Simulation summary

| Compound | Space group | System | Functional | Remark | Result |
|---|---|---|---|---|---|
| NiAs-type CoS | - | (10-10) slab, thickness t = 5.7 Å | PBEsol+DMFT | - | maximum PM-phase persistent d-shell moment 0.337 Bohr magnetons; instantaneous d-shell moment (maximum over sites) 1.482 Bohr magnetons; effective mass enhancement 1.576 |
| ZrTe2 | R-3m | sheet, 2 layers | r2SCAN+D3(BJ)-ATM+SOC | doubtful | E_vac − E_F 4.93 eV |